C segregant at the Σ11 (113)[1-10] STGB in fcc Rh (one solute per 0.84 nm² of boundary area) was studied in r2SCAN (remark: not checked against measurements), where its free-surface segregation energy from an interstitial site in bulk Rh (negative if bound) (solute at its most stable site on either fracture surface) equals -1.13 eV.
B at the Rh/TiN coincidence phase boundary with (111) planes facing each other and Ti-terminated TiN (solute coverage 1 atom per 1.00 nm², 16:13 coincidence cell, 13.9° rotation, TiN strained -0.4% and -0.4%) was studied in r2SCAN (remark: not checked against measurements; an idealized interface, with no sites tried inside the TiN; the conductor would break within itself first), where its free-surface segregation energy from an interstitial site in bulk Rh (negative if bound) (solute on the Rh fracture surface) equals -0.33 eV.
B at the Rh/β-Si3N4 coincidence phase boundary, (111) plane of Rh against (0001) plane of β-Si3N4 (solute coverage 1 atom per 1.56 nm², 25:3 coincidence cell, 30° rotation, Si3N4 strained 2% and 2%) was studied in r2SCAN (remark: not checked against measurements; an idealized interface, with no sites tried inside the Si3N4; the host has moments that may be an artifact; may not be fully relaxed), where its free-surface segregation energy from an interstitial site in bulk Rh (negative if bound) (solute on the Rh fracture surface) equals -0.36 eV.